Calculated properties

Within hybrid DFT (HSE06), interstitial Mg in diamond-cubic Ge (space group Fd-3m) (charge +2) is found to have a distance from Mg to Ge (the 4 nearest Ge) of 2.60 Å, a stretching force constant between Mg and Ge (the 4 nearest Ge) of 4.1 eV/Å², a distance from Mg to Ge (the 5th to 10th nearest Ge) of 2.89 Å and a stretching force constant between Mg and Ge (the 5th to 10th nearest Ge) of 1.7 eV/Å².